Computed values

With B3PW91, we obtain for triclinic InSb2S (space group P-1, no. 2) (in the unit cell of InSb2Se) a calculated band gap of 1.36 eV.